Simulation summary

| formula | space group | method | remark | formation energy [eV/atom] |
|---|---|---|---|---|
| GaTi6As2 | P-62m, no. 189 | LDA | - | -0.77 |
| InGa4P2As3 | I-4m2 | PBEsol | - | -0.30 |
| SbN2F5 | Immm | HSE06+D3(BJ) | - | -1.70 |
| W5MoNb4Ta2 | I4/mmm, no. 139 | r2SCAN+SOC | - | -0.07 |
| RuNiCaGe2 | I-4m2, no. 119 | PBEsol | - | -0.56 |
| Pt2TiS2Se4 | P3m1, no. 156 | HSE06+D3(BJ) | - | -0.77 |
| Sn2PbZnP3Sb | P1, no. 1 | LAK | doubtful: it includes the strain energy of another functional's geometry | -0.03 |
| Cu4Au5 | I4/mmm, no. 139 | HSE06 | doubtful: it relaxed to a cell whose proportions differ from the given one's by over 8% | -0.06 |
| Cu2As | P4/nmm, no. 129 | rMS-RPBEl | doubtful: it includes the strain energy of another functional's geometry | -0.01 |
| Ru3Ti2Zr | P4/mmm, no. 123 | OFR2 | doubtful: it includes the strain energy of another functional's geometry | -0.71 |
| ZnGeN2 | I-42d | WC | - | -0.48 |
| SrNb2S6 | C2/m | AM05 | doubtful: it includes the strain energy of another functional's geometry | -1.10 |
| Ba4Hg2BiAsSb2 | Pm | AM05 | doubtful: it includes the strain energy of another functional's geometry | -0.79 |
| Al3Cu2Y | P6/mmm, no. 191 | PET-OMAD-S (machine-learned potential) | - | -0.46 |
| In5N4As | I-4m2, no. 119 | LDA | doubtful: it includes the strain energy of another functional's geometry | -0.20 |
| Sn5PbSi4Ge2 | P1 | HSE06 | - | 0.14 |
| AgSc2Cd | P4/mmm, no. 123 | SG4 | - | -0.30 |
| KGaGeSe4 | I-4 | r2SCAN | - | -0.76 |
| CdLiPO4 | I-4, no. 82 | RPA@r2SCAN | - | -2.20 |
| ordered In0.5Al0.5BP2 | Pmm2, no. 25 | GAM | - | 0.19 |
| Pt3CaSr2Si6 | C2/m, no. 12 | PBEsol | - | -0.77 |
| PbBaF4 | P4/mmm, no. 123 | LDA | doubtful: it includes the strain energy of another functional's geometry | -3.33 |
| Sn2Al2Ba | I4/mmm, no. 139 | PBEsol | - | -0.33 |
| ScTiN | P-6m2 | PET-OMat-S (machine-learned potential) | - | -1.17 |